Calculated properties

We ran B3LYP-D4/C-PCM on TS2 for Al–N cleavage in AlF2(H2O)-NHAl(OH)2(H2O) (AlN cluster model) by HF + H3O⁺ in water (3 further explicit waters, etchant at 1 mol/L, its parts already together, a path on which the metal first binds the new group; at this point: Al-N breaks) and found that its Al(central)–N(leaving) bond length is 3.315 angstrom and its magnitude of the imaginary vibrational frequency is 60 cm⁻¹.

We ran DFT (r2SCAN) on the Al_Ru-N_i pair in Ru (elemental ruthenium) (P6_3/mmc, No. 194) (supercell with 96 lattice sites) and found that its pair separation r(Al–N) for the most stable structure identified is 1.99 angstrom.